First-principles data

According to DFT (PBE), a Li3Sb(110) slab (Fm-3m) (4.6 Å film) has a mean NN distance of 2.651 angstrom, a distance between the top and bottom atomic planes of the slab of 2.551 angstrom and a separation of the closest pair of atoms of 2.613 angstrom. At the DFT-LDA level, ZrMoN2 (P-6m2) (remark: doubtful: it includes the strain energy of another functional's geometry) shows a formation energy per atom of -1.48 eV per atom. At the r2SCAN+rVV10 level, a sheet of Bi2InSbTe6 (Pm) (1 layer) (remark: doubtful) shows an EA of 4.80 eV. According to DFT (r2SCAN), a W2AlN(10-10) slab (P6_3/mmc) (7.4 Å film) has a vacuum work function of 4.18 eV. According to mBJ, the point defect N_{O} (6-fold site) in Sr2ZrSnO6 (I4/m) (8.33% N) has a net spin magnetization integrated over the cell of 1 μB and a highest spin moment of any atom of 0.692 μB. According to DFT (PBEsol), a Fe2CoNi(110) slab (P4/mmm) (6.1 Å film) has a mean NN distance of 2.376 angstrom, a distance between the top and bottom atomic planes of the slab of 4.123 angstrom and a separation of the closest pair of atoms of 2.322 angstrom. According to MACE-MPA-0 (machine-learned potential), KBiO3 (R-3) has a formation energy per atom of -1.35 eV per atom. According to MACE-MPA-0 (machine-learned potential), Sb substituting for Si (site 2 of 4) in Zr4RuPt3Si4 (Pm) (1 in 8) has a substitution energy E_sub of 1.31 eV.